Calculations on CoNi2Cu2 in R-3m with DFT (r2SCAN) yield a formation enthalpy of 0.0 eV per atom.